Computed values

| Formula | Space group | Method | Result |
|---|---|---|---|
| YSc2GaN4 | Pmm2 | PET-OMAD-S (machine-learned potential) | shear modulus (Hill average) 39.13 GPa; Young's modulus (Hill average) 107.0 GPa; Poisson's ratio (Hill average) 0.367; longitudinal speed of sound in a polycrystal 6.470 km/s; transverse speed of sound in a polycrystal 2.967 km/s; elastic Debye temperature 410.8 K |
| ScCs₂Cl₅ | P4/mmm, #123 | PET-OMat-S (machine-learned potential) | shear modulus (Hill average) 5.54 GPa; Young's modulus (Hill average) 14.04 GPa; elastic constant C11 16.00 GPa; elastic constant C12 1.74 GPa; elastic constant C13 5.83 GPa; elastic constant C33 43.88 GPa |
| Ag₂KRbTe₂ | P-3m1, #164 | MACE-MPA-0 (machine-learned potential) | shear modulus (Hill average) 11.99 GPa; Young's modulus (Hill average) 30.19 GPa; elastic constant C11 63.10 GPa; elastic constant C12 29.19 GPa; elastic constant C13 7.25 GPa; elastic constant C33 18.52 GPa |
| Al₃GaAs₂Sb₂ | P3m1, #156 | PBEsol | shear modulus (Hill average) 31.05 GPa; Young's modulus (Hill average) 79.33 GPa; elastic constant C11 102.5 GPa; elastic constant C12 41.83 GPa; elastic constant C13 29.77 GPa; elastic constant C33 127.3 GPa |